DFT results

tetragonal CaFe2As2 (I4/mmm) / r2SCAN+DMFT at 600 K with no U on the anions and a fixed double counting, paramagnetic, from the conductivity under 0.5 eV / ħω_p (DMFT, σ(ω) integrated from 0 to 0.5 eV) 2.90 eV
SrFe4As12 skutterudite / r2SCAN+DMFT at 600 K with no U on the anions and a fixed double counting, paramagnetic, from the conductivity under 0.5 eV / ħω_p (DMFT, σ(ω) integrated from 0 to 0.5 eV) 2.44 eV
Mn3Fe (Immm), double counting: fixed, bands: r2scan, kelvin: 600, wavelength: 5000 / r2SCAN+DMFT at 600 K with a fixed double counting, paramagnetic, from the conductivity under 0.5 eV / ħω_p (DMFT, σ(ω) integrated from 0 to 0.5 eV) 5.20 eV
Fe4AlGe (P3m1), double counting: fixed, bands: r2scan, kelvin: 600, wavelength: 5000 / r2SCAN+DMFT at 600 K with a fixed double counting, paramagnetic, from the conductivity under 0.5 eV / ħω_p (DMFT, σ(ω) integrated from 0 to 0.5 eV) 3.47 eV